DFT results

Compound, Symmetry, System, Theory, Remark, Result
CoAg, P-6m2, "-3.6% uniaxial strain along [1-100], other dimensions held", SevenNet-0 (machine-learned potential), -, strain energy 14.90 meV per atom; uniaxial stress (tension positive) -9.701 GPa
RhIrAl2, P4/mmm, on the lattice of RhCoAl2, r2SCAN, -, lowest ω_opt(Γ) (< 0 if imaginary) 150.6 cm-1
Ga5N6Sc, R3, -, PBEsol, -, C13 110.9 GPa; C33 282.2 GPa; C44 80.06 GPa; Poisson's ratio from the Hill-averaged bulk and shear moduli 0.297; polycrystalline longitudinal sound velocity 7.176 km/s; v_t (polycrystal) 3.858 km/s
O6Si2Sn, C2, -, SevenNet-l3i5+D3(BJ) (machine-learned potential), -, average volume per atom 14 Å³/atom
HfNiSi, F-43m, +2.25% uniaxial strain along [001], SCAN, without LO-TO splitting, maximum zone-center phonon frequency (no LO-TO splitting) 312 cm-1
C7Ta6Zr, R-3m, P = 16 GPa, PBE, -, theoretical E_gap 0.0 eV
germanium, -, ultrathin sheet, PBE+D3(BJ), -, D(E) averaged from about 0.2 eV below to about 0.2 eV above E_F 0.174 states/eV per atom; average in-plane Young's modulus Y_2D 48.72 N/m
In8P5Sb3, Pm, -, HSE06, "doubtful: the step to a band edge, which was taken from another method's bands, may not hold here", theoretical E_gap 0.0 eV